{"formula": "zinc-blende ZnSe", "sg": "F-43m", "xc": "LDA", "cell parameter a [angstrom]": 5.578, "ρ [g/cm^3]": 5.524, "⟨dNN⟩ [angstrom]": 2.415, "average distance from Se to its 4 nearest neighbors [angstrom]": 2.415, "measured": "a = 5.667 Å (cubic), density 5.27 g/cm³ (zincblende)"}
{"formula": "BiSb3Te6", "sg": "Cm", "xc": "PBE+D3(BJ)", "cell parameter a [angstrom]": 20.11, "lattice constant b [angstrom]": 4.301, "cell parameter along the c axis [angstrom]": 7.457, "ρ [g/cm^3]": 6.951, "⟨dNN⟩ [angstrom]": 3.036, "lattice angle β of the conventional cell [degrees]": 97.03}
{"formula": "Ba3HfTi2O9", "sg": "Pmm2", "case": "point defect Cl_O (site 5 of 6), substituted fraction x = 1/18", "xc": "r2SCAN", "cell parameter a [angstrom]": 4.031, "lattice constant b [angstrom]": 12.07, "cell parameter along the c axis [angstrom]": 4.425, "average nearest-neighbor distance at the 2-coordinate dopant site [angstrom]": 2.469, "relative change in volume per atom [%]": 6.262}
{"formula": "A15 Zr3Au", "case": "point defect Pd_Au, substituted fraction x = 1/8", "xc": "PBEsol", "cell parameter a [angstrom]": 5.445, "average nearest-neighbor distance at the 12-coordinate dopant site [angstrom]": 3.031, "relative change in volume per atom [%]": -0.204}